Computed values

When XeF2 on Si(100)-(2×1) with each dimer atom capped by a single Cl (coverage 0.85 per nm², reacted: split into Xe (unbound) and 2 × F (on Si), 2 Xe-F bonds opened) is calculated with ωB97M-V//r²SCAN+rVV10 (remark: not checked against measurements; other products may be lower), the reactive adsorption energy from the gas (negative if exothermic) is -6.89 eV.